Simulation summary

## In<sub>2</sub>SiTe (I-42d, tetragonal)
r²SCAN+rVV10 results
VB1–VB2 splitting: 0.00 eV

## Ca<sub>3</sub>Ni<sub>2</sub>Cu<sub>2</sub>P<sub>4</sub> (P-3m1, trigonal)
r2SCAN results
Cu quadrupolar coupling magnitude: 54.2 MHz
maximum copper nuclear quadrupole resonance (NQR) frequency: 27.1 MHz

## ScIr<sub>2</sub>Ga (P4/mmm, tetragonal)
r2SCAN results
worst-axis ρ<sub>0λ</sub>: 207 ×10⁻¹⁶ Ω m²

## HfCu<sub>2</sub>Al<sub>5</sub> (I4/mmm, tetragonal)
r2SCAN results
E<sub>f</sub>: -0.32 eV atom⁻¹

## Sc<sub>6</sub>Ru<sub>5</sub>As (Immm, orthorhombic)
r2SCAN results
R(450 nm): 43 %
R(550 nm): 46 %
R(633 nm): 47 %
R(650 nm): 48 %

## CsAg2(SeO3)2 (P-1)
r2SCAN results
effective mass of electrons: 6.50 mₑ

## Na<sub>2</sub>AgUSe<sub>4</sub> (P2/m, monoclinic)
r²SCAN+rVV10 results
mean energy of the filled selenium 4p states measured from the Fermi level: -2.45 eV

## NiFeTe (P-3m1, trigonal)
r²SCAN+rVV10 results
calculated bandgap energy: 0.00 eV